monoclinic Cs$_{2}$LiNp$_{2}$S$_{6}$ (cesium lithium neptunium sulfide) (C2/m) by r²SCAN+rVV10 -> heat of formation -1.63 eV per atom
monoclinic Ca$_{3}$Au$_{4}$Zn$_{2}$ intermetallic (C2/m) by r2SCAN -> B$_{0}$ 65 GPa